Calculated properties

r²SCAN gives a C–S defect pair (C(O)–S(O)) in beta-gallia (0 charge state, on the oxygen site with 3 gallium neighbors between 1.84 and 1.94 Å) (remark: such values missed their lab check, which had only other elements) an initial-state Ga 2p binding-energy shift from the perfect crystal (mean over 2 atoms 2.3 Å from the defect's centre) of -0.28 eV, an initial-state Ga 2p binding-energy shift from the perfect crystal (one atom 2.4 Å from the defect's centre) of -0.08 eV, an initial-state Ga 2p binding-energy shift from the perfect crystal (mean over 2 atoms 2.6 Å from the defect's centre) of 0.40 eV and an initial-state Ga 2p binding-energy shift from the perfect crystal (one atom 2.7 Å from the defect's centre) of 0.41 eV. r²SCAN predicts that a Ge–Mg defect pair (Ge(Ga)–Mg(Ga)) in α-gallium(III) nitride (charge state 0) (remark: such values missed their lab check, which had only other elements) has an initial-state Ga 2p binding-energy shift from the perfect crystal (one atom 2.7 Å from the defect's centre) of 0.05 eV, an initial-state Ga 2p binding-energy shift from the perfect crystal (one atom 2.8 Å from the defect's centre, the lower in value of 2 sorts there) of 0.00 eV, an initial-state Ga 2p binding-energy shift from the perfect crystal (one atom 2.8 Å from the defect's centre, the higher in value of 2 sorts there) of 0.06 eV, an initial-state Ga 2p binding-energy shift from the perfect crystal (one atom 3.5 Å from the defect's centre) of -0.18 eV, an initial-state Ga 2p binding-energy shift from the perfect crystal (mean over 2 atoms 4.2 Å from the defect's centre, the lower in value of 2 sorts there) of -0.21 eV and an initial-state Ga 2p binding-energy shift from the perfect crystal (one atom 4.2 Å from the defect's centre, the higher in value of 2 sorts there) of 0.22 eV.